Within PBEsol, Be substituting for Fe in FeCo2Ga (Fm-3m) (1 in 8) is found to have a density of states N(E) averaged over approximately E_F ± 0.4 eV of 0.508 states/eV per atom, a spin polarization near the Fermi level of -2.39 %, a total magnetic moment per cell of 34.35 Bohr magnetons and a maximum site-projected spin moment of 2.749 Bohr magnetons.
Within SG4, substitutional Ge on the C site (Ge_C) (site 1 of 2) in Ta5Nb5C2N3 (P3m1) (25% Ge-doped) is found to have a density of states N(E) averaged over approximately E_F ± 0.4 eV of 0.436 states/eV per atom.
The (001) surface of YRuO3 (Pnma) (film thickness 5.1 Å) was studied in HSE06, where its electron affinity χ equals 3.8 eV.
Ba6Os2N6O (R-3) was studied in HSE06, where its calculated bandgap energy equals 0.0 eV.
The (11-20) surface of CaAl2Si2-type BaMg2As2 (film thickness 8.9 Å) was studied in HSE12s+SOC, where its electron affinity χ equals 2.5 eV.
Ti3TaRu4 (P4/mmm) was studied in r2SCAN, where its density of states N(E) averaged over approximately E_F ± 0.4 eV equals 0.565 states/eV per atom.
Within TASK, Zr2CoNi (P2_1/m) is found to have a density of states N(E) averaged over approximately E_F ± 0.2 eV of 0.782 states/eV per atom.
Within HSE06, substitutional Se on the W site (Se_W) in wolframite-type MgWO4 (1 of 8 replaced) is found to have an a-axis lattice constant of 4.678 angstrom, a cell length b of 5.655 angstrom, a lattice parameter c of 4.897 angstrom, an average of the 6 shortest interatomic distances from the doping site of 1.819 angstrom and a relative change in volume per atom of -1.229 %.